We ran r2SCAN+rVV10 on HCrO$_2$ (Cmcm, No. 63) and found that its total magnetic moment per atom is 0.75 μB/atom.
We ran r2SCAN on HfTiSi$_2$ (Pmn2$_1$, No. 31) (remark: doubtful: it includes the strain energy of another functional's geometry) and found that its formation energy is -0.81 eV/atom.
When PbGe$_3$ (P3m1, No. 156) (in the SnGe$_3$ lattice) is calculated with PBEsol, the average nearest-neighbor distance ⟨d$_{NN}$⟩ is 2.511 Å and the ⟨d$_{NN}$⟩ (Pb site, 4-fold coordination) is 2.633 Å.
We ran HSE06 on GaAlAs$_2$ (R3m, No. 160) ((0001)-plane biaxial strain: -2.4%) and found that its calculated minimum direct band gap is 2.074 eV.